With PBE0-D3(BJ)/SMD//B3LYP-D4, we obtain for the B-O bond-breaking reaction of water with the borosilicate glass model B(OH)<sub>2</sub>-OSi(OH)<sub>3</sub> in aqueous solution (3 further explicit waters, in pure water, associative path) (remark: this method missed its lab check) a complexation free energy at 25 °C (reactant complex minus separated reactants) of 3.1 kJ mol⁻¹, a Gibbs free energy change at 25 °C from the separated reactants to transition state 1 (B-O bond-forming step) of 39.5 kJ mol⁻¹, a Gibbs free energy of the first intermediate (adduct) relative to the separated reactants at 25 °C of 28.7 kJ mol⁻¹, a TS2 free energy referenced to the free reactants (H-transfer step, T = 25 °C) of 36.5 kJ mol⁻¹, a ΔG(IM2) relative to isolated reactants (adduct, T = 25 °C) of 34.9 kJ mol⁻¹ and a G(TS3, B-O breaking + H transfer) − G(separated reactants) at 25 °C of 47.1 kJ mol⁻¹.
With ωB97M-V/C-PCM//B3LYP-D4, we obtain for the aqueous cleavage of the Si-N bond of SiF2-NH in the ring SiF2NH(SiH2NH)2 (a cluster model of silicon nitride) by F⁻ (3 further explicit waters, etchant at 1 mol/L, associative path) (remark: this method missed its lab check) a complexation free energy at 25 °C (reactant complex minus separated reactants) of 32.2 kJ mol⁻¹, a relative Gibbs energy of TS1 (Si-O bond forming and H transfer, 25 °C, separated reactants taken as zero) of 65.8 kJ mol⁻¹, a Gibbs free energy of the first intermediate (adduct) relative to the separated reactants at 25 °C of 28.8 kJ mol⁻¹, a free energy of the second transition state (2 hydrogen transfers) with respect to the isolated reactants at 25 °C of 52.1 kJ mol⁻¹, a ΔG(IM2) relative to isolated reactants (adduct, T = 25 °C) of 10.0 kJ mol⁻¹ and a Gibbs free energy of TS3 (Si-F bond formation) relative to the separated reactants at 25 °C of 49.4 kJ mol⁻¹.
Calculations on Ge-O scission by H<sub>3</sub>PO<sub>4</sub> (aqueous, Ge cluster model GeH(GeH<sub>3</sub>)<sub>2</sub>-OH) (3 further explicit waters, etchant at 1 mol/L, associative path) with LC-ωPBE-D3(BJ)/SMD//B3LYP-D4 (remark: this method missed its lab check) yield a complexation free energy at 25 °C (reactant complex minus separated reactants) of 11.3 kJ mol⁻¹, a free energy ΔG of the reaction intermediate referenced to infinitely separated reactants (adduct, 25 °C) of 6.6 kJ mol⁻¹ and a G(product complex) − G(separated reactants) at 25 °C of -8.2 kJ mol⁻¹.
With PBE0-D3(BJ)/SMD//B3LYP-D4, we obtain for the breaking of the Ge-Si bond in a cluster model of SiGe, Ge(OH)<sub>3</sub>-SiH<sub>3</sub>, on reaction with HF in the aqueous phase (3 further explicit waters, etchant at 1 mol/L, associative path) (remark: this method missed its lab check) a complexation free energy at 25 °C (reactant complex minus separated reactants) of 21.0 kJ mol⁻¹, a Gibbs free energy of the first intermediate (adduct) relative to the separated reactants at 25 °C of 42.7 kJ mol⁻¹, a ΔG(IM2) relative to isolated reactants (bond cleaved, new group on central atom, T = 25 °C) of 163.5 kJ mol⁻¹ and a G(product complex) − G(separated reactants) at 25 °C of 11.4 kJ mol⁻¹.
Calculations on the aqueous-phase reaction of HF, aided by H<sub>3</sub>O⁺, with the silicon nitride model compound SiF<sub>3</sub>-NHSiH<sub>3</sub> to break the Si–N bond (3 further explicit waters, etchant at 1 mol/L, its parts already together, associative path) with ωB97M-V/SMD//B3LYP-D4 (remark: this method missed its lab check) yield a complexation free energy at 25 °C (reactant complex minus separated reactants) of 24.7 kJ mol⁻¹, a Gibbs free energy of the first intermediate (adduct) relative to the separated reactants at 25 °C of 22.5 kJ mol⁻¹ and a ΔG(IM2) relative to isolated reactants (adduct, T = 25 °C) of -29.0 kJ mol⁻¹.
Calculations on the aqueous HO<sub>2</sub>⁻ etch step that breaks the Ta-O bond of the Ta<sub>2</sub>O<sub>5</sub> model cluster TaO(OH)<sub>2</sub>-OTaO(OH)<sub>2</sub> but not the etchant's O-O bond (3 further explicit waters, etchant at 1 mol/L, a path on which the metal first binds the new group) with ωB97M-V/SMD//B3LYP-D4 (remark: this method missed its lab check; includes the metal's uptake of water; the metal may hold too few waters; forms with a further bridge, which can be much lower, were left out) yield a complexation free energy at 25 °C (reactant complex minus separated reactants) of -88.3 kJ mol⁻¹, a Gibbs free energy at 25 °C of intermediate Int1 (after the metal binds a new ligand other than water, before bond cleavage) referenced to the infinitely separated reactants of -120.3 kJ mol⁻¹, a relative Gibbs energy ΔG of INT2 (bond uncleaved, incoming non-water group bound to the metal, 25 °C, separated reactants as zero) of -112.1 kJ mol⁻¹, a Gibbs free energy of the third transition state (Ta–O bond formation with 2 H transfers) relative to the separated reactants at 25 °C of -105.9 kJ mol⁻¹, a ΔG(separated reactants → Int3, 25 °C) with the bond unbroken and a new metal-bound group other than H₂O of -143.4 kJ mol⁻¹ and a G(product complex) − G(separated reactants) at 25 °C of -87.7 kJ mol⁻¹.
With ωB97M-V/C-PCM//B3LYP-D4, we obtain for cleavage of the Si–C bond in SiF<sub>3</sub>-CH<sub>3</sub>, a molecular model of low-k organosilicate glass, by aqueous HF (3 further explicit waters, etchant at 1 mol/L, associative path) (remark: this method missed its lab check) a complexation free energy at 25 °C (reactant complex minus separated reactants) of 36.8 kJ mol⁻¹, a ΔG(separated reactants → TS1) for Si-F formation with 2 H transfers at 25 °C of 53.4 kJ mol⁻¹, a free energy ΔG of the reaction intermediate referenced to infinitely separated reactants (adduct, 25 °C) of 39.8 kJ mol⁻¹, a Gibbs energy of the second transition state relative to the separated reactants (Si-O forms, Si-C breaks and 2 H transfers, 25 °C) of 149.0 kJ/mol and a G(product complex) − G(separated reactants) at 25 °C of -56.4 kJ mol⁻¹.
With r²SCAN-D4/SMD//B3LYP-D4, we obtain for the aqueous cleavage of the Ge-H bond of Ge(SiH3)2F-H (a cluster model of SiGe) by water (3 further explicit waters, in pure water, associative path) (remark: this method missed its lab check) a complexation free energy at 25 °C (reactant complex minus separated reactants) of 16.3 kJ mol⁻¹, a free energy ΔG of the reaction intermediate referenced to infinitely separated reactants (adduct, 25 °C) of 15.2 kJ mol⁻¹, a free-energy change at 25 °C on going from the separated reactants to the second transition state (in which Ge–H breaks and 4 H transfers occur) of 108.9 kJ mol⁻¹ and a G(product complex) − G(separated reactants) at 25 °C of -1.6 kJ mol⁻¹.
Calculations on the aqueous cleavage of the Si-O bond of Si(CH2NH2)(OH)2-OSiH3 (a cluster model of a low-k film or a silane's monolayer) by HF with H3O⁺ (3 further explicit waters, etchant at 1 mol/L, its parts already together, associative path) with PBE0-D3(BJ)/SMD//B3LYP-D4 (remark: this method missed its lab check) yield a complexation free energy at 25 °C (reactant complex minus separated reactants) of -71.4 kJ mol⁻¹, a Gibbs free energy change at 25 °C from the separated reactants to transition state 1 (Si-F bond-forming step) of -42.0 kJ mol⁻¹, a Gibbs free energy of the first intermediate (adduct) relative to the separated reactants at 25 °C of -58.4 kJ mol⁻¹, a ΔG(IM2) relative to isolated reactants (adduct, T = 25 °C) of -51.6 kJ mol⁻¹, a ΔG(separated reactants → Si-O cleavage TS3) at 25 °C of -50.1 kJ mol⁻¹ and a G(product complex) − G(separated reactants) at 25 °C of -79.2 kJ mol⁻¹.
With ωB97M-V/SMD//B3LYP-D4, we obtain for the hydrolysis of the Ge–H bond in the germanium cluster model GeH<sub>2</sub>(GeH<sub>3</sub>)–H in aqueous solution (3 further explicit waters, in pure water, direct path with no adduct) (remark: this method missed its lab check) a complexation free energy at 25 °C (reactant complex minus separated reactants) of 21.6 kJ mol⁻¹, a ΔG‡ vs. separated reactants (Ge–O formation, Ge–H cleavage, 4 H transfers, 25 °C) of 189.3 kJ mol⁻¹ and a G(product complex) − G(separated reactants) at 25 °C of 20.6 kJ mol⁻¹.
Calculations on the reaction in which OH⁻ cleaves the Si–O bond of the borosilicate glass model fragment SiF<sub>3</sub>-OB(OH)<sub>2</sub> in an aqueous medium (3 further explicit waters, etchant at 1 mol/L, associative path) with ωB97M-V/C-PCM//B3LYP-D4 (remark: this method missed its lab check) yield a complexation free energy at 25 °C (reactant complex minus separated reactants) of -22.4 kJ mol⁻¹, a relative Gibbs energy of TS1 (Si-O bond forming and H transfer, 25 °C, separated reactants taken as zero) of -9.2 kJ mol⁻¹, a Gibbs free energy of the first intermediate (adduct) relative to the separated reactants at 25 °C of -91.6 kJ mol⁻¹, a ΔG of TS2 vs. separated reactants (Si–O formation, 25 °C) of -58.5 kJ mol⁻¹, a ΔG(IM2) relative to isolated reactants (adduct, T = 25 °C) of -69.1 kJ mol⁻¹ and a Gibbs free energy of the third transition state (Si–O cleavage with 3 H transfers) relative to the separated reactants at 25 °C of -24.5 kJ mol⁻¹.
Calculations on the aqueous cleavage of the Si-N bond of Si(OH)3-NHSiH3 (a cluster model of silicon nitride) by HO2⁻ (keeping its O-O bond) (3 further explicit waters, etchant at 1 mol/L, associative path) with PBE0-D3(BJ)/SMD//B3LYP-D4 (remark: this method missed its lab check) yield a complexation free energy at 25 °C (reactant complex minus separated reactants) of -18.1 kJ mol⁻¹, a Gibbs free energy change at 25 °C from the separated reactants to transition state 1 (Si-O bond-forming step) of 32.7 kJ mol⁻¹, a Gibbs free energy of the first intermediate (adduct) relative to the separated reactants at 25 °C of 12.3 kJ mol⁻¹, a TS2 free energy referenced to the free reactants (H-transfer step, T = 25 °C) of 34.4 kJ mol⁻¹, a ΔG(IM2) relative to isolated reactants (adduct, T = 25 °C) of 25.4 kJ mol⁻¹ and a relative Gibbs energy of the third transition state (hydrogen transfer, 25 °C, separated reactants = 0) of 27.5 kJ mol⁻¹.
With r²SCAN-D4/SMD//B3LYP-D4, we obtain for OH⁻-induced Si–H bond rupture in SiH(SiH<sub>3</sub>)<sub>2</sub>-H (a molecular model of silicon) in aqueous media (1 further explicit water, etchant at 1 mol/L, associative path) (remark: this method missed its lab check; with so few waters the separated reactants lie too high, so the etchant seems too reactive) a complexation free energy at 25 °C (reactant complex minus separated reactants) of 24.5 kJ mol⁻¹, a Gibbs free energy change at 25 °C from the separated reactants to transition state 1 (Si-O bond-forming step) of 34.1 kJ mol⁻¹, a free energy ΔG of the reaction intermediate referenced to infinitely separated reactants (adduct, 25 °C) of 6.2 kJ mol⁻¹, a Gibbs free energy ΔG at 25 °C of the second transition state, in which the Si–H bond breaks and hydrogen is transferred, referenced to infinitely separated reactants of 38.9 kJ mol⁻¹ and a G(product complex) − G(separated reactants) at 25 °C of -69.0 kJ mol⁻¹.
Calculations on the aqueous oxidation of the Ge-Sn bond of GeH3-SnH3 (a cluster model of GeSn) by H2O2 (3 further explicit waters, etchant at 1 mol/L, one-step oxidation) with PBE0-D3(BJ)/SMD//B3LYP-D4 (remark: this method missed its lab check) yield a complexation free energy at 25 °C (reactant complex minus separated reactants) of 26.0 kJ mol⁻¹, a ΔG(separated reactants → TS, 25 °C) for concerted formation of Ge–O and Sn–O and cleavage of Ge–Sn and O–O of 148.1 kJ mol⁻¹ and a G(product complex) − G(separated reactants) at 25 °C of -301.3 kJ mol⁻¹.
Calculations on the aqueous oxidation of the Si-H bond of Si(OH)2F-H by HO2⁻ (3 further explicit waters, etchant at 1 mol/L, multistep oxidation) with DLPNO-CCSD(T)/CBS//B3LYP-D4 plus ωB97M-V/SMD solvation (remark: this method missed its lab check) yield a complexation free energy at 25 °C (reactant complex minus separated reactants) of -24.4 kJ mol⁻¹, a Gibbs free energy change at 25 °C from the separated reactants to transition state 1 (Si-O bond-forming step) of 13.7 kJ mol⁻¹, a free energy ΔG of the reaction intermediate referenced to infinitely separated reactants (adduct, 25 °C) of -24.5 kJ mol⁻¹, a Gibbs free energy of TS2 (H–O bond formation, Si–H and O–O bond cleavage) relative to the separated reactants at 25 °C of 35.2 kJ mol⁻¹ and a G(product complex) − G(separated reactants) at 25 °C of -476.2 kJ mol⁻¹.
With PBE0-D3(BJ)/SMD//B3LYP-D4, we obtain for the aqueous reaction of water with the SiGe model cluster GeH(SiH<sub>3</sub>)(OH)-SiH<sub>3</sub> that breaks the Ge–Si bond (3 further explicit waters, in pure water, direct path with no adduct) (remark: this method missed its lab check) a complexation free energy at 25 °C (reactant complex minus separated reactants) of 8.6 kJ mol⁻¹, a Gibbs free energy of the transition state (Ge–O formation, Ge–Si cleavage and H transfer) relative to the separated reactants at 25 °C of 160.8 kJ mol⁻¹ and a G(product complex) − G(separated reactants) at 25 °C of 9.4 kJ mol⁻¹.
With r²SCAN-D4/SMD//B3LYP-D4, we obtain for the aqueous cleavage of the Y-O bond of YF2(H2O)-OY(OH)2(H2O) (a cluster model of Y2O3) by H2O2 (keeping its O-O bond) (3 further explicit waters, etchant at 1 mol/L, a path on which the metal first binds the new group) (remark: this method missed its lab check; includes the metal's uptake of water; the metal may hold too few waters; forms with a further bridge, which can be much lower, were left out) a complexation free energy at 25 °C (reactant complex minus separated reactants) of -66.1 kJ mol⁻¹, a relative Gibbs energy of TS1 (Y-O bond forming and H transfer, 25 °C, separated reactants taken as zero) of -51.4 kJ mol⁻¹, a Gibbs free energy of the intermediate (bond intact, new non-water ligand on the metal) relative to the separated reactants at 25 °C of -99.3 kJ mol⁻¹, a Gibbs energy of the second transition state relative to the separated reactants (Y-O forms and Y-O breaks, 25 °C) of -67.3 kJ/mol and a G(product complex) − G(separated reactants) at 25 °C of -65.2 kJ mol⁻¹.
Calculations on Cl⁻ attack on a Zr(OH)<sub>3</sub>-OZr(OH)<sub>3</sub> cluster representing ZrO<sub>2</sub> with Zr–O bond rupture in aqueous medium (3 further explicit waters, etchant at 1 mol/L, a path on which the metal first binds the new group) with r²SCAN-D4/SMD//B3LYP-D4 (remark: this method missed its lab check; includes the metal's uptake of water; the metal may hold too few waters; forms with a further bridge, which can be much lower, were left out) yield a complexation free energy at 25 °C (reactant complex minus separated reactants) of -60.1 kJ mol⁻¹, a Gibbs free energy change at 25 °C from the separated reactants to transition state 1 (Zr-Cl bond-forming step) of -40.6 kJ mol⁻¹, a Gibbs free energy of the intermediate (bond intact, new non-water ligand on the metal) relative to the separated reactants at 25 °C of -71.1 kJ mol⁻¹, a relative free energy of TS2 at 25 °C (Zr-O cleavage, separated reactants taken as zero) of -24.4 kJ mol⁻¹ and a G(product complex) − G(separated reactants) at 25 °C of -32.0 kJ mol⁻¹.
With PBE0-D3(BJ)/SMD//B3LYP-D4, we obtain for germanium Ge-Ge bond oxidation (aqueous, oxidizer H<sub>2</sub>O<sub>2</sub>, cluster model Ge(GeH<sub>3</sub>)F<sub>2</sub>-GeH<sub>3</sub>) (3 further explicit waters, etchant at 1 mol/L, multistep oxidation) (remark: this method missed its lab check) a complexation free energy at 25 °C (reactant complex minus separated reactants) of 27.0 kJ mol⁻¹, a ΔG(separated reactants → TS1) for Ge-O formation with 2 H transfers at 25 °C of 55.7 kJ mol⁻¹, a free energy ΔG of the reaction intermediate referenced to infinitely separated reactants (adduct, 25 °C) of 50.1 kJ mol⁻¹, a ΔG(isolated reactants → TS2) at 25 °C (Ge-O forms while Ge-Ge and O-O break in TS2) of 106.3 kJ mol⁻¹ and a G(product complex) − G(separated reactants) at 25 °C of -332.6 kJ mol⁻¹.
Calculations on the aqueous cleavage of the Si-O bond of Si(OH)3-OH by OH⁻ (3 further explicit waters, etchant at 1 mol/L, associative path) with LC-ωPBE-D3(BJ)/SMD//B3LYP-D4 (remark: this method missed its lab check) yield a complexation free energy at 25 °C (reactant complex minus separated reactants) of -1.6 kJ mol⁻¹, a Gibbs free energy change at 25 °C from the separated reactants to transition state 1 (Si-O bond-forming step) of 48.3 kJ mol⁻¹, a free energy ΔG of the reaction intermediate referenced to infinitely separated reactants (adduct, 25 °C) of 18.9 kJ mol⁻¹, a relative free energy of TS2 at 25 °C (Si-O cleavage, separated reactants taken as zero) of 46.1 kJ mol⁻¹ and a G(product complex) − G(separated reactants) at 25 °C of -6.2 kJ mol⁻¹.
Calculations on the aqueous cleavage of the Si-H bond of Si(GeH3)2(OH)-H (a cluster model of SiGe) by water (3 further explicit waters, in pure water, associative path) with PBE0-D3(BJ)/SMD//B3LYP-D4 (remark: this method missed its lab check) yield a complexation free energy at 25 °C (reactant complex minus separated reactants) of 7.1 kJ mol⁻¹, a free energy ΔG of the reaction intermediate referenced to infinitely separated reactants (adduct, 25 °C) of 82.8 kJ mol⁻¹, a Gibbs free energy ΔG at 25 °C of the second transition state, in which the Si–H bond breaks and hydrogen is transferred, referenced to infinitely separated reactants of 92.1 kJ mol⁻¹ and a G(product complex) − G(separated reactants) at 25 °C of -56.6 kJ mol⁻¹.
Calculations on the aqueous cleavage of the Si-Si bond of Si(SiH3)(PH2)(OH)-SiH3 (a cluster model of silicon with phosphorus) by F⁻ (3 further explicit waters, etchant at 1 mol/L, associative path) with LC-ωPBE-D3(BJ)/SMD//B3LYP-D4 (remark: this method missed its lab check) yield a complexation free energy at 25 °C (reactant complex minus separated reactants) of 26.7 kJ mol⁻¹, a Gibbs free energy change at 25 °C from the separated reactants to transition state 1 (Si-F bond-forming step) of 51.2 kJ mol⁻¹, a Gibbs free energy of the first intermediate (adduct) relative to the separated reactants at 25 °C of 38.4 kJ mol⁻¹, a ΔG(TS2, Si–Si cleavage) vs. separated reactants at 25 °C of 90.4 kJ mol⁻¹, a ΔG(IM2) relative to isolated reactants (bond cleaved, new group on central atom, T = 25 °C) of 70.3 kJ mol⁻¹ and a relative Gibbs energy of the third transition state (hydrogen transfer, 25 °C, separated reactants = 0) of 71.5 kJ mol⁻¹.
Calculations on the aqueous cleavage of the Si-O bond of Si(OH)3-OAs(OH)2 (a cluster model of arsenic-doped oxide) by water (helped by H3PO4) (3 further explicit waters, etchant at 1 mol/L, associative path) with ωB97M-V/C-PCM//B3LYP-D4 (remark: this method missed its lab check) yield a complexation free energy at 25 °C (reactant complex minus separated reactants) of 37.9 kJ mol⁻¹, a Gibbs free energy of the first intermediate (adduct) relative to the separated reactants at 25 °C of 49.5 kJ mol⁻¹, a TS2 free energy referenced to the free reactants (H-transfer step, T = 25 °C) of 76.4 kJ mol⁻¹, a ΔG(IM2) relative to isolated reactants (adduct, T = 25 °C) of 82.2 kJ mol⁻¹, a Gibbs free energy of the third transition state (Si–O cleavage with 2 H transfers) relative to the separated reactants at 25 °C of 79.7 kJ mol⁻¹ and a G(product complex) − G(separated reactants) at 25 °C of 38.6 kJ mol⁻¹.
With ωB97M-V/C-PCM//B3LYP-D4, we obtain for the breaking of the Ga-N bond in a cluster model of GaN, GaCl<sub>2</sub>(H<sub>2</sub>O)-NH<sub>2</sub>, on reaction with HF in the aqueous phase (3 further explicit waters, etchant at 1 mol/L, a path on which the metal first binds the new group) (remark: this method missed its lab check; includes the metal's uptake of water; the metal may hold too few waters) a complexation free energy at 25 °C (reactant complex minus separated reactants) of 11.7 kJ mol⁻¹, a relative Gibbs energy of TS1 (Ga-F bond forming and H transfer, 25 °C, separated reactants taken as zero) of 34.2 kJ mol⁻¹, a Gibbs free energy of the intermediate (bond intact, new non-water ligand on the metal) relative to the separated reactants at 25 °C of -2.7 kJ mol⁻¹, a free energy of the second transition state (Ga–N bond breaking and hydrogen transfer) with respect to the isolated reactants at 25 °C of 45.8 kJ mol⁻¹ and a G(product complex) − G(separated reactants) at 25 °C of -16.2 kJ mol⁻¹.
Calculations on the Si etch reaction in which HF<sub>2</sub>⁻(aq) accompanied by NH<sub>4</sub>⁺(aq) cleaves the Si-Si bond of the model cluster Si(SiH<sub>3</sub>)<sub>2</sub>(OH)-SiH<sub>3</sub> (3 further explicit waters, etchant at 1 mol/L, its parts already together, associative path) with PBE0-D3(BJ)/SMD//B3LYP-D4 (remark: this method missed its lab check) yield a complexation free energy at 25 °C (reactant complex minus separated reactants) of 20.7 kJ mol⁻¹, a Gibbs free energy change at 25 °C from the separated reactants to transition state 1 (Si-F bond-forming step) of 65.6 kJ mol⁻¹, a free energy ΔG of the reaction intermediate referenced to infinitely separated reactants (adduct, 25 °C) of 42.8 kJ mol⁻¹, a ΔG(separated reactants → TS2) at 25 °C (H transfer with Si–Si bond breaking) of 91.2 kJ mol⁻¹ and a G(product complex) − G(separated reactants) at 25 °C of -52.3 kJ mol⁻¹.
Calculations on the aqueous reaction of water with the SiGe model cluster Ge(GeH<sub>3</sub>)(SiH<sub>3</sub>)(OH)-SiH<sub>3</sub> that breaks the Ge–Si bond (3 further explicit waters, in pure water, direct path with no adduct) with ωB97M-V/C-PCM//B3LYP-D4 (remark: this method missed its lab check) yield a complexation free energy at 25 °C (reactant complex minus separated reactants) of 16.0 kJ mol⁻¹, a Gibbs free energy of the transition state (Ge–O formation, Ge–Si cleavage and H transfer) relative to the separated reactants at 25 °C of 169.8 kJ mol⁻¹ and a G(product complex) − G(separated reactants) at 25 °C of 5.4 kJ mol⁻¹.
Calculations on the NH<sub>3</sub>-promoted aqueous-phase hydrolysis of the Si-O linkage in the SiF<sub>3</sub>-OSi(OH)<sub>3</sub> cluster representing SiO<sub>2</sub> (3 further explicit waters, etchant at 1 mol/L, associative path) with PBE0-D3(BJ)/SMD//B3LYP-D4 (remark: this method missed its lab check) yield a complexation free energy at 25 °C (reactant complex minus separated reactants) of -3.8 kJ mol⁻¹, a Gibbs free energy change at 25 °C from the separated reactants to transition state 1 (Si-O bond-forming step) of 11.5 kJ mol⁻¹, a Gibbs free energy of the first intermediate (adduct) relative to the separated reactants at 25 °C of 3.1 kJ mol⁻¹, a free energy of the second transition state (2 hydrogen transfers) with respect to the isolated reactants at 25 °C of 2.3 kJ mol⁻¹, a ΔG(IM2) relative to isolated reactants (adduct, T = 25 °C) of -48.7 kJ mol⁻¹ and a Gibbs free energy of TS3 (Si-O bond formation) relative to the separated reactants at 25 °C of -11.0 kJ mol⁻¹.
Calculations on Si-O bond breaking by liquid water in a cluster model of HSQ (SiH(OSiH<sub>3</sub>)<sub>2</sub>-OSiH<sub>3</sub>) (3 further explicit waters, in pure water, associative path) with ωB97M-V/SMD//B3LYP-D4 (remark: this method missed its lab check) yield a complexation free energy at 25 °C (reactant complex minus separated reactants) of 26.7 kJ mol⁻¹, a Gibbs free energy change at 25 °C from the separated reactants to transition state 1 (Si-O bond-forming step) of 57.1 kJ mol⁻¹, a Gibbs free energy of the first intermediate (adduct) relative to the separated reactants at 25 °C of 56.5 kJ mol⁻¹, a ΔG(IM2) relative to isolated reactants (adduct, T = 25 °C) of 86.0 kJ mol⁻¹ and a G(product complex) − G(separated reactants) at 25 °C of 32.5 kJ mol⁻¹.
With r²SCAN-D4/SMD//B3LYP-D4, we obtain for the aqueous cleavage of the Sn-O bond of Sn(OH)3-OIn(OH)2(H2O) (a cluster model of an oxide of In, Ga, Zn or Sn, such as IGZO or ITO) by H3PO4 (3 further explicit waters, etchant at 1 mol/L, a path on which the metal first binds the new group) (remark: this method missed its lab check; includes the metal's uptake of water; the metal may hold too few waters; forms with a further bridge, which can be much lower, were left out) a complexation free energy at 25 °C (reactant complex minus separated reactants) of -122.5 kJ mol⁻¹, a Gibbs free energy change at 25 °C from the separated reactants to transition state 1 (Sn-O bond-forming step) of -88.9 kJ mol⁻¹, a Gibbs free energy at 25 °C of intermediate Int1 (after the metal binds a new ligand other than water, before bond cleavage) referenced to the infinitely separated reactants of -134.7 kJ mol⁻¹, a ΔG of TS2 vs. separated reactants (Sn–O formation, 25 °C) of -114.9 kJ mol⁻¹, a relative Gibbs energy ΔG of INT2 (bond uncleaved, incoming non-water group bound to the metal, 25 °C, separated reactants as zero) of -141.0 kJ mol⁻¹ and a ΔG(separated reactants → Sn-O cleavage TS3) at 25 °C of -72.8 kJ mol⁻¹.
Calculations on the aqueous cleavage of the Si-Cl bond of SiH2(SiH3)-Cl (a cluster model of silicon after a halogen's etch) by water (helped by HF) (3 further explicit waters, etchant at 1 mol/L, associative path) with DLPNO-CCSD(T)/CBS//B3LYP-D4 plus ωB97M-V/SMD solvation (remark: this method missed its lab check) yield a complexation free energy at 25 °C (reactant complex minus separated reactants) of 33.0 kJ mol⁻¹, a free energy ΔG of the reaction intermediate referenced to infinitely separated reactants (adduct, 25 °C) of 29.6 kJ mol⁻¹, a free energy of the second transition state (Si–Cl bond breaking and hydrogen transfer) with respect to the isolated reactants at 25 °C of 43.6 kJ mol⁻¹ and a G(product complex) − G(separated reactants) at 25 °C of 20.1 kJ mol⁻¹.
With ωB97M-V/SMD//B3LYP-D4, we obtain for the aqueous cleavage of the Si-O bond of SiF3-OSi(OH)F2 (a cluster model of SiO2) by H3PO4 (3 further explicit waters, etchant at 1 mol/L, associative path) (remark: this method missed its lab check) a complexation free energy at 25 °C (reactant complex minus separated reactants) of 2.7 kJ mol⁻¹, a Gibbs free energy of the first intermediate (adduct) relative to the separated reactants at 25 °C of -11.9 kJ mol⁻¹, a ΔG of TS2 vs. separated reactants (Si–O formation, 25 °C) of 12.2 kJ mol⁻¹, a ΔG(IM2) relative to isolated reactants (adduct, T = 25 °C) of 8.9 kJ mol⁻¹, a G(TS3, Si-O breaking + H transfer) − G(separated reactants) at 25 °C of 35.7 kJ mol⁻¹ and a G(product complex) − G(separated reactants) at 25 °C of 22.3 kJ mol⁻¹.
Calculations on the aqueous cleavage of the Si-O bond of SiF3-OPO(OH)2 (a cluster model of phosphosilicate glass) by acid hydrolysis with H3O⁺ (3 further explicit waters, etchant at 1 mol/L, associative path) with LC-ωPBE-D3(BJ)/SMD//B3LYP-D4 (remark: this method missed its lab check; probably too high, as the hydronium must stay beside the bond) yield a complexation free energy at 25 °C (reactant complex minus separated reactants) of 12.8 kJ mol⁻¹, a Gibbs free energy change at 25 °C from the separated reactants to transition state 1 (Si-O bond-forming step) of 29.0 kJ mol⁻¹, a Gibbs free energy of the first intermediate (adduct) relative to the separated reactants at 25 °C of 11.3 kJ mol⁻¹, a ΔG(IM2) relative to isolated reactants (adduct, T = 25 °C) of -4.8 kJ mol⁻¹, a G(TS3, Si-O breaking + H transfer) − G(separated reactants) at 25 °C of 27.6 kJ mol⁻¹ and a G(product complex) − G(separated reactants) at 25 °C of 9.7 kJ mol⁻¹.